Computed values

| Formula | Space group | Theory | Result |
|---|---|---|---|
| ordered CdAs0.5P1.5 | C2, #5 | PET-OMat-S+D3(BJ) (machine-learned potential) | bulk modulus 45 GPa |
| Al5GaP2As3Sb | Cm, #8 | DFT (PBEsol) | hole mass (harmonic mean over directions) 0.275 m_e; energy of mixing from Ga6P2As3Sb and Al6P2As3Sb in the Cm structure 9.370 meV/atom |